DFT results

Formula; System; Method; Remark; Result
uncovered (10-10) surface of hexagonal wurtzite-type ZnO; ordered monolayer of the carboxylic acid C8H8O2 (R-COOH → RCOO* + H*, R = benzyl, H* on a surface anion); rev-vdW-DF2; this kind of calculation missed its lab check; grafting density giving the lowest per-molecule energy (of 2.39, 2.98 and 3.98) 2.39 molecules/nm²
4H-SiC (0001) bearing a single OH on each uppermost Si atom; ordered monolayer of the aminosilane C14H16F17NSi (O-H* + R-SiMe2(NMe2) → O-SiMe2R* + HNMe2, R = 1H,1H,2H,2H-perfluorodecyl); rev-vdW-DF2; "this kind of calculation missed its lab check; on the hexagonally stacked one of this polytype's two terraces; at one density or more, the reference surface relaxed to a lower form"; grafting density giving the lowest per-molecule energy (of 2.04, 2.44 and 3.05) 2.04 molecules/nm²